First-principles data

Cs2RbInAs2 (Ibam); hybrid DFT (HSE06); calculated smallest direct gap 1.27 eV; calculated band gap with SOC 1.24 eV
ordered LaGa0.5Al0.5 (P21/m); DFT (r2SCAN); worst-axis ρ_0λ 40.7 ×10⁻¹⁶ Ω m²; transport spin polarization P_t 16 %
calcite-type ScBO3; DFT (r2SCAN); modulus of the boron nuclear quadrupole coupling e²Qq/h 2.72 MHz; highest pure quadrupole resonance frequency of boron 1.36 MHz; V_zz at the O nucleus -5.71 ×10²¹ V/m²; η_Q(O) 0.89; modulus of the oxygen nuclear quadrupole coupling e²Qq/h 3.53 MHz; highest pure quadrupole resonance frequency of oxygen 0.953 MHz
BaBiC2O6 (C2/c); DFT (r2SCAN); imaginary part of the dielectric constant due to interband transitions at 3 eV 0.24; imaginary part of the dielectric constant due to interband transitions at 5 eV 1.0
Pd3NiTiZr2As4 (Pm); DFT (r2SCAN); electronic density of states at the Fermi level N(E_F) 0.11 per eV per atom
Ag2CaTe2 (P-3m1); r2SCAN+rVV10; energy offset between the first and second valence bands 0.00 eV
Ba3PoO6 (P21/c); DFT (r2SCAN); electron DOS effective mass 0.73 mₑ; N_C (300 K) 1.6e+19 cm^-3; energy separation between the two lowest conduction bands 0.18 eV; m_h 5.5 mₑ; m*_DOS,h 9.6 mₑ; 300 K effective density of valence-band states N_V 7.5e+20 cm^-3
CoAg2F5 (Pbam); r2SCAN+U+rVV10; local magnetic moment on Ag 0.25 Bohr magnetons; local magnetic moment on Co 2.79 Bohr magnetons
Pt6FeMn (P4/mmm); DFT (r2SCAN); color coordinate L* 85; colour parameter a* 0.00; b* (CIELAB color) 4; CIELAB chroma 4
PtIr2Mg8 (Immm); DFT (r2SCAN); worst-axis ρ_0λ 18.5 ×10⁻¹⁶ Ω m²
Y4As2PSe (P2/m); DFT (r2SCAN); mean Bader atomic volume of yttrium 15.5 Å3; mean Bader atomic volume of arsenic 33.1 Å3; mean Bader atomic volume of phosphorus 32.1 Å3; mean Bader atomic volume of selenium 31.8 Å3
AuCs2F4 (P4/mmm); r2SCAN shifted to the HSE06 gap; photon energy hν at the 1 per micron onset of direct absorption 2.94 eV; calculated absorption onset energy minus bandgap 0.04 eV; photon energy hν at the 10 per micron onset of direct absorption 6.05 eV; linear absorption coefficient (direct transitions, 589 nm) 0.00 per μm; ideal solar cell efficiency for a 0.5 μm thick absorber with direct absorption only 0.7 %
ScY3Ca4Te8 (R-3m); r2SCAN+rVV10; occupied Te 5p band center relative to the Fermi level -4.26 eV
C16H14N2O4Zn (P-1); r2SCAN+rVV10; stiffness coefficient c44 5.0 GPa; stiffness coefficient c55 4.9 GPa; stiffness coefficient c66 7.3 GPa; stiffness coefficient c14 -1.3 GPa; stiffness coefficient c15 6.6 GPa; stiffness coefficient c16 -6.9 GPa
PaCs2Te3O12 (R-3m); DFT (r2SCAN); volume 17 Å3/atom
HfMg6Y (Cmmm); DFT (r2SCAN); volume 23 Å3/atom